DFT results

formula; symmetry; functional; remark; mixing enthalpy with respect to Pm AlB3PAs3 and Pm AlB3PSb3 [meV/atom]
Al2B6P2Sb5As; Cm; optPBE-vdW; doubtful: it includes the strain energy of another functional's geometry; -12.52